First-principles data

formula & case & theory & Nb-N distance (bond that the reaction breaks) [Å] & Nb-N Mayer bond order (bond that the reaction breaks) & B-H distance (bond that the reaction breaks) [Å] & B-H Mayer bond order (bond that the reaction breaks) & Nb-H distance (bond that the reaction forms) [Å] & Nb-H Mayer bond order (bond that the reaction forms) \\
\hline
the product complex of the gas-phase ligand exchange Nb(N(CH3)2)5 + BH3 → NbH(N(CH3)2)4 + BH2N(CH3)2 & singlet & ωB97X-D3(BJ) & 2.33 & 0.39 & 2.49 & 0.00 & 1.71 & 0.87 \\